compound  space group  theory  density of states within about 0.2 eV of the Fermi level [states/eV per atom]
ScTaAg  P4/nmm  WC  0.746